Computed values

Crystal & Symmetry & Functional & Result \\
\hline
monoclinic LaLu$_3$S$_6$ & P2$_1$/m & r²SCAN & electron effective mass along [010] 0.42 m_0; electron mass 9° off the [101] direction 0.81 m_0; electron mass 11° off the [10$\bar{1}$] direction 1.3 m_0 \\
cubic Co$_2$VGe & Fm$\bar{3}$m & r²SCAN & average Bader volume per Co atom 11.8 Å³; average Bader volume per V atom 9.4 Å³; average Bader volume per Ge atom 13.9 Å³ \\
La2NiPaS5 & Cmc21 & r²SCAN & La 5d partial density of states at the Fermi level per eV per La atom 0.079; La 4f partial density of states at the Fermi level per eV per La atom 0.020; Ni 3d partial density of states at the Fermi level per eV per Ni atom 0.30; Pa 6d partial density of states at the Fermi level per eV per Pa atom 0.11; Pa 5f partial density of states at the Fermi level per eV per Pa atom 0.46; S 3p partial density of states at the Fermi level per eV per S atom 0.028 \\
tetragonal Rb$_2$Sc$_2$Sb$_2$O & I4/mmm & r2SCAN + SOC & r²SCAN energy gap with spin-orbit interaction 0.00 eV \\
triclinic C$_7$H$_{11}$Cl$_3$O & P$\bar{1}$ & r2SCAN+rVV10 shifted to the HSE06 gap & E$_{onset}$ (direct absorption, α = 1/μm) 5.06 eV; theoretical absorption threshold measured from the band-gap energy 0.06 eV; E$_{onset}$ (direct absorption, α = 10/μm) 7.05 eV; α$_{dir}$(589 nm) 0.00 per μm; maximum theoretical PV efficiency for a 0.5-micrometer-thick absorber (direct absorption only) 0.0 % \\
orthorhombic SrCa$_2$Ga$_3$ & Cmmm & r²SCAN & lightness in the CIE L*a*b* color space 83; a* 7; yellowness (b*) 7; CIELAB chroma C* 10 \\
LiSn3Sb(PO4)6 & R3 & r²SCAN & ΔH$_f$ -2.2 eV per atom \\
monoclinic Ni$_5$Ir & C2/m & r²SCAN & N(E$_F$) including spin-orbit coupling 1.13 per eV per atom; cohesive energy with SOC 4.87 eV per atom \\
tetragonal Ti$_4$NiZn$_3$ & P4/mmm & r²SCAN & G-modulus 48.9 GPa; elastic modulus (E) 130 GPa; Poisson's ratio (μ) 0.33; density 6.20 g/cm³; bulk modulus 124 GPa; A^U 5.5 \\
monoclinic SrMg$_2$Si$_2$ & P2$_1$/m & r²SCAN & ΔH$_f$ -0.3 eV per atom \\
Cu2Ag3Au2 & Cmmm & r²SCAN & theoretical VBM–CBM gap 0.0 eV \\
hexagonal NbNiAu & P$\bar{6}$m2 & r²SCAN & mean imaginary dielectric constant ε₂ due to interband transitions at wavelengths of 800 to 2500 nm 25 \\
orthorhombic La$_2$PdGe & Amm2 & r²SCAN & bare Drude plasma energy 1.83 eV; unscreened plasma energy (minimum over polarisation directions) 1.04 eV; lowest plasmon excitation energy 12.64 eV; total solar absorptance of an opaque surface 48 %; visible transmittance T$_{vis}$ at a film thickness of 10 nm 32 %; spectral width of the hyperbolic regime 0.00 eV \\
cubic RhPdAgSn & F$\bar{4}$3m & r²SCAN & Rh 4d partial density of states at the Fermi level per eV per Rh atom 1.00; Pd 4d partial density of states at the Fermi level per eV per Pd atom 0.36; Ag 4d partial density of states at the Fermi level per eV per Ag atom 0.062; Sn 5s partial density of states at the Fermi level per eV per Sn atom 0.051; Sn 5p partial density of states at the Fermi level per eV per Sn atom 0.50 \\
orthorhombic MgCu$_6$Zn$_6$ & Immm & r²SCAN & plasma energy ħω_p 6.71 eV; root-mean-square Fermi velocity 9.34 ×10⁵ m/s; ρλ 10.7 ×10⁻¹⁶ Ω m²; minimum plasma energy ħω_p 6.50 eV; plasma frequency along the direction where it is highest 7.10 eV; product of bulk resistivity and mean free path (ρ$_{0λ}$) along the optimal axis 9.87 ×10⁻¹⁶ Ω m² \\
tetragonal Mg$_8$Ru & I4/mmm & r²SCAN & volume per atom 20 Å³/atom \\